Within r2SCAN on r2SCAN+rVV10 geometries, intact adsorbed Cl2 on monoclinic HfO2(001) after fluorination, with 7.6 F atoms/nm² in bridge sites (surface coverage 0.95 nm⁻²) (remark: one of several forms of this termination; the surface is metastable, as it has a lower form) is found to have a vacuum-level shift upon adsorption (vs. the adsorbate-free surface) of -0.18 eV.